{"compound": "Ta3WC3", "space_group": "P4/mmm, no. 123", "method": "DFT (r2SCAN)", "magnetic moment [μ_B/atom]": 0.00}
{"compound": "RbAuTe", "space_group": "P6_3/mmc, no. 194", "method": "HSEsol", "formation energy from the elements [eV/atom]": -0.72}